DFT results

formula & case & functional & remark & computed ⟨E_IB⟩ − E_V of the lowest majority-spin gap impurity band [eV] & computed E_IB,bottom − E_V for the lowest majority-spin impurity band in the gap [eV] & computed maximum energy of the lowest majority-spin defect band in the gap above the valence band edge [eV] & occupation of the lowest in-gap majority-spin impurity band [%] & Tl site-projected fraction of the lowest majority-channel impurity band in the gap [%] & Tl-neighbor share of the lowest majority-spin in-gap impurity band [%] \\
\hline
diamond (Fd-3m) with Tl on 1.56% of the C sites (2.8×10²¹ cm⁻³) & periodic array of neutral dopants, at the undoped r2SCAN lattice, no spin-orbit coupling & LAK on r2SCAN geometries & not checked against measurements; the valence band edge is ill-defined & 0.54 & 0.30 & 1.30 & 100 & 28 & 39 \\